First-principles data

formula	space group	case	theory	result
ferroelectric SrBi2Ta2O9	-	substitutional Ir on the Sr site (Ir_Sr)	r²SCAN	Ir–O nearest-neighbour bond length for charge -1 2.05 Å; displacement of Ir from the lattice site in charge state -1 1.11 Å
orthorhombic MgZnO2	Pmc2_1, orthorhombic	substitutional Ir on the Mg site (Ir_Mg), alloy with ordered site occupancies	r²SCAN	Ir–O nearest-neighbour bond length for charge +3 1.87 Å; displacement of Ir from the lattice site in charge state +3 0.37 Å; Ir–O nearest-neighbour bond length for charge +2 1.96 Å; displacement of Ir from the lattice site in charge state +2 0.41 Å; Ir–O nearest-neighbour bond length for charge +1 2.03 Å; displacement of Ir from the lattice site in charge state +1 0.42 Å
argutite (GeO2)	-	substitutional Ir on the Ge site (Ir_Ge)	r²SCAN	Ir–O nearest-neighbour bond length for charge +2 1.89 Å; displacement of Ir from the lattice site in charge state +2 0.01 Å; Ir–O nearest-neighbour bond length for charge +1 1.93 Å; displacement of Ir from the lattice site in charge state +1 0.00 Å; Ir–O nearest-neighbour bond length for charge 0 1.95 Å; displacement of Ir from the lattice site in charge state 0 0.00 Å
cubic Sc2O3	Ia-3	Ir on Sc's site, on the 8a site with 6 O neighbours at a mean 2.12 Å	DD-RSH-CAM	Ir–O nearest-neighbour bond length for charge +3 1.91 Å; displacement of Ir from the lattice site in charge state +3 0.00 Å; Ir–O nearest-neighbour bond length for charge +2 1.96 Å; displacement of Ir from the lattice site in charge state +2 0.00 Å; Ir–O nearest-neighbour bond length for charge +1 1.99 Å; displacement of Ir from the lattice site in charge state +1 0.00 Å
rhombohedral BaTiO3	R3m	Ir on Ti's site	r²SCAN	Ir–O nearest-neighbour bond length for charge +5 1.88 Å; displacement of Ir from the lattice site in charge state +5 0.12 Å; Ir–O nearest-neighbour bond length for charge +4 1.88 Å; displacement of Ir from the lattice site in charge state +4 0.12 Å; Ir–O nearest-neighbour bond length for charge +3 1.90 Å; displacement of Ir from the lattice site in charge state +3 0.12 Å
YAG (Y3Al5O12)	Ia-3d	Ir on Y's site	DD-RSH-CAM	Ir–O nearest-neighbour bond length for charge +4 2.01 Å; displacement of Ir from the lattice site in charge state +4 0.00 Å; Ir–O nearest-neighbour bond length for charge +3 2.06 Å; displacement of Ir from the lattice site in charge state +3 0.01 Å; Ir–O nearest-neighbour bond length for charge +2 2.11 Å; displacement of Ir from the lattice site in charge state +2 0.01 Å